Simulation summary

tetragonal Ti₂CoCu (P4mm, no. 99) by EAM (force field) → lowest q = 0 optical phonon frequency ν_opt (minus sign if imaginary) 173.3 cm^-1
hexagonal Sc₃Pd₂Al₃Si (P6̄2m, no. 189) by PBEsol → lowest q = 0 optical phonon frequency ν_opt (minus sign if imaginary) 108.9 cm^-1
orthorhombic Ti₆MoCo₅ (Cmmm, no. 65) by PBEsol → lowest q = 0 optical phonon frequency ν_opt (minus sign if imaginary) 127.7 cm^-1
tetragonal Hf₂CoGe₂ (P4/mbm, no. 127) by MACE-MPA-0 (machine-learned potential) → lowest q = 0 optical phonon frequency ν_opt (minus sign if imaginary) 45.94 cm^-1
CoPt2Cu (I4/mmm) by PET-OMat-S (machine-learned potential) → lowest q = 0 optical phonon frequency ν_opt (minus sign if imaginary) 99.21 cm^-1
tetragonal Ag₂CuSbSe₄ (I4̄2m, no. 121) by PBEsol → lowest q = 0 optical phonon frequency ν_opt (minus sign if imaginary) 39.47 cm^-1
rhombohedral MgAg₃Ga₃ (R3̄, no. 148) by PBEsol → lowest q = 0 optical phonon frequency ν_opt (minus sign if imaginary) 32.29 cm^-1
trigonal Ga₅AlN₃As₃ (P31m, no. 157) by PBEsol → lowest q = 0 optical phonon frequency ν_opt (minus sign if imaginary) 74.74 cm^-1
tetragonal TaV₄Mo₅ (P4/mmm, no. 123) by PET-MAD-S 1.6 (machine-learned potential) → lowest q = 0 optical phonon frequency ν_opt (minus sign if imaginary) 46.70 cm^-1
monoclinic MgTl₂Cl₄ (C2/m, no. 12) by PET-MAD-S 1.6 (machine-learned potential) → lowest q = 0 optical phonon frequency ν_opt (minus sign if imaginary) 29.72 cm^-1
rhombohedral Sr₂PdZn (R3m, no. 160) by SevenNet-0 (machine-learned potential) → lowest q = 0 optical phonon frequency ν_opt (minus sign if imaginary) 51.42 cm^-1
trigonal CoNiCu₂ (P3m1, no. 156) by MACE-MPA-0 (machine-learned potential) → lowest q = 0 optical phonon frequency ν_opt (minus sign if imaginary) 83.35 cm^-1